Simulation summary

Task: estimate the Boltzmann equation in r2SCAN+rVV10 result for BiAsTe3 (R3m) (remark: relaxed again to a volume 9% larger than its try's).
Answer: mean width of the phonons, as a share of their frequency, in r2SCAN with dispersion forces at 300 K 11.8 %

Task: estimate the Boltzmann equation in r2SCAN+rVV10 result for Y5AgTe4 (I4/m) (temperature: 300).
Answer: mean width of the phonons, as a share of their frequency, in r2SCAN with dispersion forces at 300 K 0.8 % and share of the lattice thermal conductivity that is tunnelling between modes at 300 K by the Boltzmann equation in r2SCAN 2.86 %